{"compound": "tetragonal Al₆MoTi", "space_group": "P4/mmm", "system": "Ge incorporated on the Al sublattice (next to 8 Al and 4 Ti), substitution level 1/24", "method": "SevenNet-l3i5 (machine-learned potential)", "substitution energy [eV]": 0.27}
{"compound": "trigonal Ga₈P₂As₃Sb₃", "space_group": "P3m1", "system": "neutral Sb on the As site (site 2 of 3), supercell size: 48 atoms, reference: pure elements", "method": "r2SCAN+rVV10", "E_form [eV]": 0.50}
{"compound": "tetragonal Ni₂PdPtFe₂(110) surface", "space_group": "P4/mmm", "system": "thickness t = 7.4 Å", "method": "HISS", "remark": "doubtful: it includes the strain energy of another functional's geometry", "E_surf [J/m2]": 1.49}
{"compound": "trigonal Mo₃NbSe₆Te₂", "space_group": "P3m1", "system": "P incorporated on the Te sublattice (site 1 of 2), substitution level 1/8", "method": "r2SCAN-L", "remark": "doubtful: it includes the strain energy of another functional's geometry", "substitution energy [eV]": 0.41}
{"compound": "triclinic Tl₄HgS₂(100) surface", "space_group": "P1̄", "system": "thickness t = 15.5 Å", "method": "HISS+SOC", "computed minimum direct energy gap [eV]": 1.736}
{"compound": "monoclinic Sn₄GeSi₇", "space_group": "Cm", "system": "neutral Si vacancy (site 2 of 7), simulation box of 36 atoms", "method": "DFT-r2SCAN", "largest atomic shift in the host crystal [Å]": 2.237}
{"compound": "CaZnSn", "space_group": "P63mc", "system": "(10-10) surface, 8.0 Å film", "method": "DFT-HSE06", "electronic density of states near the Fermi level (within about 0.2 eV) [states/eV per atom]": 0.453}
{"compound": "monoclinic Sn₂ZrSSe₅", "space_group": "Cm", "system": "freestanding sheet, thickness 1 layer", "method": "DFT (LDA)", "remark": "doubtful: it includes the strain energy of another functional's geometry", "ΔEf [eV/atom]": -0.61}
{"compound": "Ag5PdAl", "space_group": "P1", "method": "r2SCAN-L", "electronic density of states near the Fermi level (within about 0.4 eV) [states/eV per atom]": 0.312}
{"compound": "tetragonal BiU₂N₂(101) surface", "space_group": "I4/mmm", "system": "thickness t = 11.0 Å", "method": "DFT-r2SCAN", "remark": "doubtful: the smearing may have much effect on the result", "WF [eV]": 2.74}
{"compound": "Ca2MgAu", "space_group": "P4/mmm", "system": "neutral Ca vacancy, 32-atom cell", "method": "DFT-r2SCAN", "electronic density of states near the Fermi level (within about 0.4 eV) [states/eV per atom]": 0.670}
{"compound": "monoclinic Ni₅Fe₃Mn₄", "space_group": "Cm", "system": "Pd incorporated on the Ni sublattice (site 5 of 5), substitution level 1/15", "method": "DFT-r2SCAN", "remark": "not the ground state", "electronic density of states near the Fermi level (within about 0.4 eV) [states/eV per atom]": 0.634, "DOS spin polarization near EF [%]": -53.41, "cell spin magnetic moment [μB]": 81.38, "maximum site-projected spin moment [μB]": 3.724}
{"compound": "tetragonal Rh₈Ti(110) surface", "space_group": "I4/mmm", "system": "thickness t = 11.4 Å", "method": "r2SCAN+SOC", "electronic density of states near the Fermi level (within about 0.2 eV) [states/eV per atom]": 1.309}
{"compound": "trigonal Al₂Ir₃Mn", "space_group": "P3̄m1", "system": "Hg incorporated on the Al sublattice, substitution level 1/12", "method": "DFT-r2SCAN", "remark": "doubtful", "cell spin magnetic moment [μB]": 25.27}
{"compound": "orthorhombic Ga₆Au₅Ag₃", "space_group": "Amm2", "method": "MACE-MPA-0 (machine-learned potential)", "remark": "doubtful: it relaxed to a cell whose proportions differ from the given one's by over 8%", "ΔEf [eV/atom]": -0.06}
{"compound": "monoclinic RhAsP", "space_group": "P2₁/c", "method": "HSEsol", "computed band-gap energy [eV]": 0.89}